DFT results

Task: estimate the HSE03+SOC result for the Cd2ZnS2Te (11-20) surface [#156] (8.3 Å thick).
Answer: calculated lowest direct bandgap 1.898 eV

Q: What does vdW-DF2 give for the MnO2 (001) surface [#227] (4.0 Å thick) (remark: not the ground state; doubtful: it includes the strain energy of another functional's geometry)?
A: The γ_surf is 0.99 J/m².

Q: What does hybrid DFT (HSE06) give for ScIr2Ga4 [#166] (remark: doubtful: it includes the strain energy of another functional's geometry)?
A: The E_form is -0.75 eV per atom.

Task: estimate the DFT-PBEsol result for a (11-20) film of Ru2Co2NiAl5 (about 8 Å thick (on the ordered crystal's own axes), with Si for the outermost Al).
Answer: net magnetization 0.02 μ_B/atom